titanium platinum silicide (TiPtSi2) (space group Pm, #6), under uniaxial strain of +3% in the [100] direction, other dimensions fixed | PET-OMAD-S (machine-learned potential) | elastic strain energy: 9.366 meV atom⁻¹ | uniaxial stress σ (positive in tension): 6.415 GPa
Ba4PbSn5O15 (space group P4/mmm), -2% biaxial strain in the (001) plane | DFT-PBE | elastic strain energy: 11.27 meV atom⁻¹ | direction-averaged in-plane stress σip (positive for tension): -6.226 GPa
scandium indium aluminum nitride (Sc4InAlN6) (space group C2/m, #12), uniaxial strain ε = -2% along [001] | DFT-r2SCAN | elastic strain energy: 5.581 meV atom⁻¹ | uniaxial stress σ (positive in tension): -8.141 GPa
tungsten molybdenum sulfide (WMoS4) (space group P-6m2, #187), biaxially strained by +1% in the (0001) plane | PET-OMat-S+D3(BJ) (machine-learned potential) | elastic strain energy: 2.899 meV atom⁻¹ | direction-averaged in-plane stress σip (positive for tension): 2.604 GPa
AlBN2 (space group Cm, #8), biaxially strained by +1% in the (001) plane | PET-OMat-S (machine-learned potential) | elastic strain energy: 2.714 meV atom⁻¹ | direction-averaged in-plane stress σip (positive for tension): 4.848 GPa
indium gallium aluminum nitride (In3GaAl2N6) (space group P3m1, #156), uniaxial strain ε = +1.6% along [11-20] | DFT-PBE | elastic strain energy: 1.981 meV atom⁻¹ | uniaxial stress σ (positive in tension): 2.999 GPa
scandium aluminum nitride (ScAlN2) (space group Pna2_1, #33), (100) biaxial strain, ε∥ = -2.25%, ε⊥ = 0 | SevenNet-0 (machine-learned potential) (remark: doubtful: it relaxed to a cell whose proportions differ from the given one's by over 8%) | elastic strain energy: 14.52 meV atom⁻¹ | direction-averaged in-plane stress σip (positive for tension): -8.677 GPa
HfTi2N3 (space group Immm), +1.2% uniaxial strain along [100] | PET-OMat-S (machine-learned potential) | elastic strain energy: 1.617 meV atom⁻¹ | uniaxial stress σ (positive in tension): 4.140 GPa
cesium thallium bismuth bromide (Cs2TlBiBr6) (space group Fm-3m, #225), biaxially strained by +1.5% in the (001) plane | PET-OMat-S (machine-learned potential) | elastic strain energy: 1.986 meV atom⁻¹ | direction-averaged in-plane stress σip (positive for tension): 0.458 GPa
Ta-Nb-Ru compound Ta3NbRu4 (space group I4/mmm, #139), uniaxial strain ε = +3.6% along [001] | DFT-PBE (remark: doubtful) | elastic strain energy: 12.58 meV atom⁻¹
Na3OI (space group Pm-3m, #221), biaxially strained by +1.2% in the (001) plane | RPBE | elastic strain energy: 0.938 meV atom⁻¹ | direction-averaged in-plane stress σip (positive for tension): 0.565 GPa
Al3P2As (space group P3m1, #156), (0001) biaxial strain, ε∥ = -3.6%, ε⊥ = 0 | DFT-PBEsol | elastic strain energy: 37.65 meV atom⁻¹ | direction-averaged in-plane stress σip (positive for tension): -8.391 GPa